HSE06 ΔSCF on r2SCAN geometries gives a Ga atom (neighbours O at 1.81, 1.82, 1.87 and 1.90 Å; nearest metal Zn at 2.80 Å) in amorphous InGaZnO_x (In/Ga/Zn molar ratio 2/1/3) (defect-free quenched configuration #5) (remark: not checked against measurements; a learned potential made the glass) a Ga 2p core-level binding energy shift relative to the Ga average in the defect-free film of 0.19 eV.

r2SCAN ΔSCF on HSE06 geometries predicts that a Ga atom (bonded to 1 S at 2.28 Å and 3 As at 2.49 to 2.54 Å; bonded to the added S; 2.5 Å into the In0.5Ga0.5As from the interface) at an As dangling bond (backed by one As, one Ga and one In) with S in place of the As (charge -2; 1.0 Å into the In0.5Ga0.5As from the interface) in a stack of Al2O3 on As-terminated In0.5Ga0.5As(001) (remark: atoms' shifts narrowly missed their lab check; one small model of the interface; the alloy is an ordered stand-in; includes a wider rearrangement of the stack) has a Ga 2p core-level shift relative to the same atom in the defect-free structure of -0.56 eV.